First-principles data

crystal  system  theory  remark  distance from W to its nearest atom [Å]
interstitial tungsten impurity in amorphous hydrogenated carbon (a-C:H, 36% H)  total cell charge 0, mean over cells of the lowest-energy site  r2SCAN meta-GGA  this method missed its lab check; the glass is a bond-switching model; an electronic state is unsure  2.06